1. o-HfO2 (space group No. 29), nearest-neighbor Y_{Hf}–F_{O} pair, charge +1, spin 1/2, on the O site with 3 Hf at a mean 2.10 Å, about C1 symmetry, nucleus: O with 3 Hf at 2.09 to 2.17 Å, 2.7 Å from the atom with the most spin: HSE (remark: the electron may be partly the host's own) principal ¹⁷O hyperfine value (smallest in size) 0.23 MHz, principal ¹⁷O hyperfine value (middle in size) 0.49 MHz, principal ¹⁷O hyperfine value (largest in size) -22.3 MHz, core-polarization part of the isotropic ¹⁷O hyperfine coupling 6.28 MHz
2. (101)-oriented alpha-cristobalite SiO2 with 4.9 Q3 Si-OH surface sites per nm², band of the symmetric Al-C stretch of CH3 bonded to Al (one mode per cell) at the reacting site after the step Hf-O-H* + AlMe3 → Hf-O-AlMe2* + CH4 (earlier: HfCl4 binds at O-H and loses Cl as HCl, then H2O replaces the grafted group's Cl with OH, releasing HCl (three times)), 1.6 nm² supercell: rev-vdW-DF2 (remark: not checked against measurements; the product may have lower forms) infrared intensity (per cell, field normal to the surface) 5.7 km/mol